{"formula": "trigonal ScInAlN3 (11-20)", "sg": "P3m1", "case": "9.4 Å film", "xc": "HSE03", "calculated VBM–CBM gap [eV]": 1.1}